W_Ga near the a-HfO2/a-InGa3Zn2O8 interface, z = 1.5 Å into amorphous InGa3Zn2O8, with z = 0 at interface 1 by HSE (remark: one site in one model; one charge is only metastable; the glass itself may hold the carrier; includes a wider rearrangement of the stack; this method missed its lab check) -> transition level above valence band of amorphous InGa3Zn2O8 (+3/+2) 3.20 eV